Computed values

The reaction O-H* + O-HfBr3* → (O)2HfBr2* + HBr (later ligand exchange; following O-H* + HfBr4 → O-HfBr3* + HBr; the grafted Hf is bonded to one O and one OH of the surface) on OH-terminated amorphous SiO2 (4.1 OH/nm²) (1.45 nm² supercell) was studied in transition-state theory on HSE06-D3(BJ)//r2SCAN+rVV10 (remark: r2SCAN+rVV10 missed its lab check on barriers; one patch of a glass that a learned potential made; the products lie above the transition state), where its log10 of the rate constant of crossing the barrier in s⁻¹ (100 °C) equals 6.1, its log10 of the rate constant of crossing the barrier in s⁻¹ (200 °C) equals 7.6, its log10 of the rate constant of crossing the barrier in s⁻¹ (300 °C) equals 8.6 and its log10 of the rate constant of crossing the barrier in s⁻¹ (400 °C) equals 9.3.

The reaction HfI4 → HfI3* + I* at a full inhibitor layer of ethanol (bound by EtOH → C2H5O* + ½ H2; 5.7 per nm²), less one molecule per cell, on clean Ru(0001) surface (A = 1.57 nm², P = 10 Pa) was studied in transition-state theory on r2SCAN+rVV10 (remark: not checked against measurements; from a constrained structure, not a true saddle; the inhibitors move aside, over an unknown barrier; the rate leaves out the wait in a deeper state, so may be far too fast; the top may be a constrained point on the way into the layer; with estimated vibrations), where its log10 of the net rate per site in s⁻¹, ignoring competing reactions (150 °C) equals 2.5, its log10 of the net rate per site in s⁻¹, ignoring competing reactions (250 °C) equals 1.7 and its log10 of the net rate per site in s⁻¹, ignoring competing reactions (350 °C) equals 1.1.